Calculated properties

With hybrid DFT (HSE06), we obtain for ZnSbAs in P2_13 (P = 1 GPa) a D(E) averaged from about 0.4 eV below to about 0.4 eV above EF of 0.454 states/eV per atom. Calculations on bcc W (under uniaxial strain of -2.25% in the [111] direction) with WC (remark: doubtful) yield an elastic strain energy of 11.21 meV/atom. With DFT (r2SCAN), we obtain for H4CoNBr3 in P6_3 a maximum local spin moment of 2.582 Bohr magnetons. With AM05+SOC, we obtain for the strontium lanthanum ruthenium silicide SrLaRu2Si2 in P4mm a D(E) averaged from about 0.2 eV below to about 0.2 eV above EF of 0.707 states/eV per atom. Calculations on intermetallic W2RuNi in P4/mmm with DFT (r2SCAN) yield a cell parameter a of 3.818 angstrom, a lattice parameter c of 3.828 angstrom, a volumetric mass density of 15.70 g/cc and a mean NN distance of 2.700 angstrom. Calculations on SnH3Cl in Cmc2_1 with revTPSS yield a hole effective mass (harmonic mean over directions) of 1.774 m0. With optPBE-vdW, we obtain for Sn3Ag3Y3SrBa2 in Imm2 ((100) in-plane biaxial strain of +2%) a calculated bandgap energy of 0.00 eV. Calculations on intermetallic Mn5Ga2Sn in I-4m2 with hybrid DFT (HSE06) (remark: not the ground state) yield a calculated bandgap energy of 0.00 eV.